Calculated properties

Task: estimate the SCAN result for TaWN₂ (P3m1).
Answer: density of states N(E) averaged over approximately E_F ± 0.4 eV 0.601 states/eV per atom